Simulation summary

Compound; Case; Functional; Remark; Result
adlayer of NO on the Al-terminated (100) surface of NiAl; 1.0 nm² cell; optB88-vdW//rev-vdW-DF2; "not checked against measurements; the surface itself rearranges; a forced packing, past saturation"; mean adsorption energy per adsorbate (negative if bound) (14.1 per nm²) -2.26 eV
an adlayer of CH3 on Rh(100); 1.16 nm² cell; optB88-vdW//rev-vdW-DF2; -; "mean adsorption energy per adsorbate (negative if bound) (0.9 per nm²) -2.13 eV; mean adsorption energy per adsorbate (negative if bound) (3.4 per nm²) -2.12 eV; mean adsorption energy per adsorbate (negative if bound) (5.2 per nm²) -2.10 eV; mean adsorption energy per adsorbate (negative if bound) (6.9 per nm²) -2.14 eV; mean adsorption energy per adsorbate (negative if bound) (8.6 per nm²) -2.01 eV; mean adsorption energy per adsorbate (negative if bound) (10.3 per nm²) -1.83 eV"
adlayer of AlCl on the Al-terminated (10-11) surface of Ni2Al3; 1.21 nm² cell; rev-vdW-DF2; "not checked against measurements; at best metastable in rev-vdW-DF2"; mean adsorption energy per adsorbate (negative if bound) (10.8 per nm²) -1.80 eV
adlayer of cod on Al/Cu-terminated η2-CuAl(001) (axes b < c < a); 1.48 nm² cell, cod: 1,5-cyclooctadiene; r2SCAN+rVV10//rev-vdW-DF2; "not checked against measurements; at best metastable in rev-vdW-DF2; a forced packing, past saturation"; mean adsorption energy per adsorbate (negative if bound) (4.7 per nm²) 1.05 eV
an adlayer of N(CH3)3 on Al/Ru-terminated RuAl(110); 1.01 nm² cell; RPBE//rev-vdW-DF2; not checked against measurements; "mean adsorption energy per adsorbate (negative if bound) (1.0 per nm²) -0.13 eV; mean adsorption energy per adsorbate (negative if bound) (2.0 per nm²) -0.03 eV"